{"compound": "Cu4YP2", "space_group": "P42/mnm", "system": "(001) face, film 9.4 angstroms in thickness", "method": "HSE06", "remark": "doubtful: it includes the strain energy of another functional's geometry", "surface energy [J/m2]": 1.28}
{"compound": "AuAgTe", "space_group": "C2/m", "system": "(001) face, film 5.6 angstroms in thickness", "method": "PBEsol", "surface energy [J/m2]": 0.40}
{"compound": "Mo2WTa", "space_group": "P4/mmm", "system": "(110) face, film 6.7 angstroms in thickness", "method": "PBEsol", "surface energy [J/m2]": 3.34}
{"compound": "Sc2AlSi2", "space_group": "P4/mbm", "system": "(100) surface, 16.4 Å film", "method": "BLYP", "remark": "doubtful: it includes the strain energy of another functional's geometry", "surface energy [J/m2]": 1.07}
{"compound": "Ta2ZrHfSi2", "space_group": "I4mm", "system": "(100) face, film 9.5 angstroms in thickness", "method": "r2SCAN+SOC", "remark": "doubtful: it includes the strain energy of another functional's geometry", "surface energy [J/m2]": 2.58}
{"compound": "LiCl (lithium chloride)", "space_group": "P42/mnm", "system": "(001) face, film 11.8 angstroms in thickness", "method": "PBEsol", "surface energy [J/m2]": 0.25}
{"compound": "Y3Te2S2", "space_group": "C2/m", "system": "(001) surface, 21.5 Å film", "method": "r2SCAN+rVV10", "surface energy [J/m2]": 0.54}
{"compound": "BaCaCdAsBi", "space_group": "Cmc21", "system": "(110) face, film 8.9 angstroms in thickness", "method": "LDA", "remark": "doubtful: it includes the strain energy of another functional's geometry", "surface energy [J/m2]": 0.76}
{"compound": "WHf3C4", "space_group": "C2/m", "system": "(010) face, film 6.4 angstroms in thickness", "method": "PET-OMAD-S (machine-learned potential)", "surface energy [J/m2]": 3.31}
{"compound": "Ir3Si", "space_group": "I4/mcm", "system": "(101) face, film 10.9 angstroms in thickness", "method": "r2SCAN", "surface energy [J/m2]": 2.46}
{"compound": "GaNiY", "space_group": "Pnma", "system": "(010) face, film 6.4 angstroms in thickness", "method": "HSE06", "remark": "doubtful: it includes the strain energy of another functional's geometry", "surface energy [J/m2]": 1.48}
{"compound": "RbLiCl2", "space_group": "P4/nmm", "system": "(100) surface, 7.1 Å film", "method": "HSE06", "surface energy [J/m2]": 0.19}
{"compound": "InCdAsS", "space_group": "R3m", "system": "(11-20) face, film 6.3 angstroms in thickness", "method": "r2SCAN", "surface energy [J/m2]": 0.53}
{"compound": "GeSi6C", "space_group": "R3m", "system": "(11-20) surface, 5.5 Å film", "method": "r2SCAN+SOC", "surface energy [J/m2]": 1.27}
{"compound": "Rh2Ti", "space_group": "Pnma", "system": "(100) face, film 10.5 angstroms in thickness", "method": "PBEsol", "surface energy [J/m2]": 2.75}
{"compound": "YRuSi", "space_group": "P4/nmm", "system": "(100) surface, 18.7 Å film", "method": "HSE06", "remark": "doubtful: it includes the strain energy of another functional's geometry", "surface energy [J/m2]": 1.88}